Task: estimate the PBE0-D3(BJ)//ωB97X-D3(BJ) result for the gas-phase dissociative electron attachment e⁻ + Al(tBu) → Al + tBu⁻ (remark: not checked against measurements).
Answer: thermodynamic threshold (T = 0 K) 2.54 eV

Q: What does RPBE//rev-vdW-DF2 give for the reaction NH3* + Br* → NH2* + HBr* on Si-terminated C54-TiSi2(111) (remark: not checked against measurements)?
A: The energy of reaction with all species adsorbed separately is 0.77 eV.

Q: What does r²SCAN give for the C-C pair (C<sub>Si</sub>–C<sub>Si</sub>) in beta-silicon nitride in P6<sub>3</sub>/m (defect charge of -2)?
A: The ⟨q<sub>Bader</sub>⟩ over 2 Si atoms at 3.2 Å from the defect centre is 3.07 e, the ⟨q<sub>Bader</sub>⟩ over 2 N atoms at 3.4 Å from the defect centre is -2.22 e, the ⟨q<sub>Bader</sub>⟩ over 2 Si atoms at 4.3 Å from the defect centre is 3.07 e, the ⟨q<sub>Bader</sub>⟩ over 2 Si atoms at 4.4 Å from the defect centre is 3.08 e, the Bader effective charge of an individual N atom at a distance of 5.0 Å from the defect center is -2.32 e and the Bader effective charge of an individual N atom at a distance of 6.0 Å from the defect center is -2.32 e.

Task: estimate the PBE0-D3(BJ)//ωB97X-D3(BJ) result for the gas-phase dissociative electron attachment e⁻ + 4-FC6H4NH2 → C6H5FN (SMILES [NH]c1ccc(F)cc1) + H⁻ (parent molecule: 4-fluoroaniline) (remark: not checked against measurements).
Answer: thermodynamic threshold (T = 0 K) 3.13 eV

Task: estimate the transition-state theory on optB88-vdW//r2SCAN+rVV10 result for tetrakis(tert-butoxo)hafnium adsorbed on a full inhibitor layer of (dimethylamino)trimethylsilane (bound by SiMe3(NMe2) → SiC5H14N* + ½ H2; 2.0 per nm²) on clean W(110) surface (1.48 nm² periodic slab, gas held at 10 Pa) (remark: not checked against measurements; with estimated vibrations).
Answer: log10 of the equilibrium fractional coverage by the intact molecule at 250 °C, ignoring reactions -7.5

Q: What does HSE06 on r2SCAN geometries give for an O atom (bonded to 3 Ga; 3.70 Å from the defect) at an O vacancy (charge +2; the missing O was bonded to 2 Ga and 1 Zn; nearest metals Ga at 1.9 Å, Ga at 2.0 Å, Zn at 2.2 Å, Zn at 3.1 Å and Ga at 3.2 Å) in amorphous ternary oxide containing gallium and zinc in a mole ratio of 1 to 1 (remark: such values missed their lab check; a learned potential made the glass)?
A: The ¹⁷O QCC (C_Q) is 6.13 MHz.

Q: What does r²SCAN give for an O atom (bonded to 1 Ga and 3 Zn at 1.83 to 2.07 Å) in amorphous ternary oxide containing gallium and zinc in a mole ratio of 1 to 2 (no defects, quench #1) (remark: such values missed their lab check; a learned potential made the glass)?
A: The ¹⁷O QCC (C_Q) is 1.54 MHz and the EFG tensor asymmetry is 0.84.

Task: estimate the HSE result for the In-vacancy pair (In<sub>Zn</sub>–V<sub>Zn</sub>) in wurtzite zinc oxide in P6<sub>3</sub>mc (charge 0, spin 1/2, about C1 symmetry, nucleus: Zn with 4 O at 1.92 to 2.01 Å, 2.01 Å from the atom with the most spin) (remark: the isotropic part lacks core polarization).
Answer: ⁶⁷Zn principal hyperfine coupling constant (smallest in magnitude) -13.0 MHz, principal component of A(⁶⁷Zn) with the second-largest absolute value -18.9 MHz and principal component of A(⁶⁷Zn) with the largest absolute value -20.0 MHz